When monoclinic Nb2Al2C3 in C2/m is calculated with r2SCAN, the mean distance from Al to its 5 nearest neighbours is 2.151 Å.